## amorphous indium gallium oxide with an atomic In:Ga ratio of 3:1, O atom (bonded to 1 In and 2 Ga; 3.13 Å from the defect) at an O vacancy (charge +2; the missing O was bonded to 2 In and 1 Ga; nearest metals In at 2.5 Å, In at 2.6 Å, Ga at 2.9 Å, Ga at 3.1 Å and In at 3.5 Å)
LAK on r2SCAN geometries results
remark: such values missed their lab check; a learned potential made the glass
nuclear quadrupole coupling constant C_Q of ¹⁷O: 4.66 MHz

## freestanding (-111)-oriented monoclinic Hf0.5Zr0.5O2 (P21/c) thin film with a thickness of 8 cation layers, Hf and Zr occupying alternate planes, relaxed in-plane cell vectors, as-cleaved areas used, adsorbate-free
r2SCAN+rVV10 results
remark: not checked against measurements
lower principal in-plane strain from the bulk's lattice (positive if tensile): -0.93 %
higher principal in-plane strain from the bulk's lattice (positive if tensile): -0.23 %
energy gained by relaxing the in-plane lattice: 3.3 meV per cation

## perovskite SrZrO3, (001) film at -2% biaxial strain, space group P21/m, pseudocubic axes a ≤ b, single domain at 0 K and fixed strain
r2SCAN+rVV10 with PBEsol's Born charges and ε∞ results
remark: not checked against measurements
through-thickness large-signal dielectric constant κ for a ±1 MV/cm field swing: 41.2
electric-field-induced polarisation normal to the film plane at 1 MV/cm: 3.56 μC/cm2
volumetric energy storage density (ESD) at 1 MV/cm applied across the film thickness: 1.77 J/cm³

## RuAl (space group Pm-3m), randomly placed Ru atoms on Al sites, 2.8 per 100 lattice sites, or 6% of the Al sites
GGA-PBEsol results
typical Al–Al nearest-neighbor distance: 2.95 Å
typical dNN(Al→Ru): 2.57 Å
typical Ru–Ru nearest-neighbor distance: 2.95 Å

## amorphous SiO2 with 4.1×10¹⁴ OH/cm², reaction O-H* + Ru(cymene)(chd) → O-Ru(cymene)(chd·H)* (Ru(cymene)(chd) = (1,3-cyclohexadiene)(p-cymene)ruthenium) at a full inhibitor layer of (dimethylamino)trimethylsilane (bound by SiMe3(NMe2) + H* → SiC3H9* + C2H7N; 2.8 per nm²), surface cell area 1.45 nm², p = 10 Pa
transition-state theory on ωB97M-V//r2SCAN+rVV10 results
remark: not checked against measurements; a spectator ligand has slipped on or left its metal; one patch of a glass that a learned potential made; the product can fall back, so it assumes a further step that takes 1 s; the slab has a lower form; with estimated vibrations
log10 of the net turnover frequency in s⁻¹ at 150 °C, neglecting competing reactions: -33.5
log10 of the net turnover frequency in s⁻¹ at 250 °C, neglecting competing reactions: -29.6
log10 of the net turnover frequency in s⁻¹ at 350 °C, neglecting competing reactions: -27.4

## bare CoSi2(111), ending in a Si-Co-Si trilayer, C atom (bonded to 2 H, N and C; one of 4 alike) of intact adsorbed Hf(NEtMe)4, coverage 0.91 per nm²
r2SCAN ΔSCF on r2SCAN+rVV10 geometries results
remark: its lab check passed, but had no case like this; the hole is probably overscreened in this small cell; a charge-transfer final state, so the main line may lie higher
C 1s BE (vs. EF, one-point calibration to experiment): 286.26 eV

## H atom elimination from GeH2I upon gas-phase electron capture to leave the GeHI⁻ anion
r2SCAN-D4//ωB97X-D3(BJ) results
remark: not checked against measurements
thermochemical threshold at 0 K: 0.40 eV

## amorphous InGaZnO4 with a low mass density of 5.53 g cm⁻³, In atom (bonded to 6 O at 2.12 to 2.24 Å), defect-free quenched configuration #3
HSE06 on r2SCAN geometries results
remark: such values missed their lab check, which had only other elements; a learned potential made the glass
¹¹⁵In quadrupole coupling C_Q (eQV_zz/h): -129 MHz

## Cu (111), bare, reaction Ru(tmm)(CO)3 → Ru(CO)3* + tmm* (Ru(tmm)(CO)3 = tricarbonyl(trimethylenemethane)ruthenium) at a full inhibitor layer of butylphosphonic acid (bound by BuPO3H2 → PC4H10O3* + ½ H2; 5.4 per nm²), surface cell area 1.48 nm², p = 10 Pa
transition-state theory on rev-vdW-DF2//r2SCAN+rVV10 results
remark: not checked against measurements; a surface atom is drawn up, over an unknown barrier; from a constrained structure, not a true saddle; its electronic state is in doubt; with estimated vibrations
kB T² d ln k/dT for the reaction from the adsorbed state at 250 °C: 3.16 eV
log10 of the rate constant from the adsorbed state in s⁻¹ at 250 °C: -17.2
log10 of the reaction probability at 250 °C: -32.8

## oxygen vacancy (V_O) close to the interface between amorphous Al2O3 and amorphous InGaZn4O7, layer: amorphous InGaZn4O7, distance from interface 2: 3.8 Å, bonded atoms: 1 Ga + 1 In + 1 Zn
TASK results
remark: one site in one model; the glass itself may hold the carrier; the defect moves or rebonds away from this site; a nearby site is lower; a lower state of another sort isn't counted; not converged with the cell's size; a lower structure may be missing; the same calculation in HSE06 missed its lab check
thermodynamic charge-state transition energy (+2/0) measured from the valence band top of amorphous InGaZn4O7: 0.84 eV

## amorphous Ga-Zn oxide (Ga:Zn = 1:5), nearest metal to an H on metal at an O vacancy holding one H (charge -1; with two electrons trapped on metals)
HSE06 ΔSCF on r2SCAN geometries results
remark: not checked against measurements; a learned potential made the glass; some sites may ionize in a larger cell; most sites are probably less stable than at charge +1
1-standard-deviation spread of the Zn 2p XPS chemical shift over the 5 sites at which that atom is zinc: 0.34 eV

## the reaction 4/3 AlH3(N(CH3)3)(g) + RuCl4(g) → Ru(s) + 4/3 AlCl3(g) + 4/3 N(CH3)3(g) + 2 H2(g)
CCSD(T) with measured sublimation enthalpies results
reaction enthalpy at 298 K: -6.97 eV

## gaseous GaMe(NMe2), name: (dimethylamido)(methyl)gallium
ωB97M-V//ωB97X-D3(BJ) results
contribution of gallium 4p atomic orbitals to the molecular orbital that loses an electron on vertical ionization: 38 %
contribution of gallium 4s atomic orbitals to the molecular orbital that loses an electron on vertical ionization: 28 %
contribution of carbon 2p atomic orbitals to the molecular orbital that loses an electron on vertical ionization: 16 %
contribution of nitrogen 2p atomic orbitals to the molecular orbital that loses an electron on vertical ionization: 4 %
proportion of the orbital vacated on vertical ionisation lying outside the occupied shells of the free atoms: 7 %
r.m.s. radius of the orbital that loses an electron on vertical ionisation: 1.8 Å

## BBB* dissociation to B2* + B* on the Al3Sc(111) surface exposing both Al and Sc
harmonic transition-state theory on optB88-vdW//rev-vdW-DF2 results
remark: the same calculation in rev-vdW-DF2 missed its lab check on barriers; the surface itself rearranges; an adsorbed atom has sunk below the surface
log10(k_rev/s⁻¹) at 300 °C, per site at unit coverages: -2.3

## H interstitial at the a-SiO2/a-InGaZnO4 interface, structural model 2, distance to interface 2 = 0.4 Å, in a-SiO2, CN(O) = 1 at q = +1, CN(Zn) = 1 at q = -1
HSE06 results
remark: one site in one model; one charge is only metastable; the H stays a proton, with its electrons on the stack's own atoms; its depth differs with its charge; this method missed its lab check
thermodynamic charge-state transition energy (+1/0) measured from the valence band top of amorphous InGaZnO4: 4.62 eV
Ec − E(+1/0), amorphous InGaZnO4: -2.00 eV
thermodynamic charge-state transition energy (+1/0) measured from the valence band top of amorphous SiO2: 5.37 eV
Ec − E(+1/0), amorphous SiO2: 2.10 eV

## Si(001) surface with a 2×1 surface unit cell and Cl termination, neutral Ge atom on Si's site, 2.36 nm² slab cell
ωB97M-V//r2SCAN+rVV10 results
remark: r2SCAN+rVV10 missed its lab check
segregation energy from layer 9 to layer 6, negative if favorable: 0.00 eV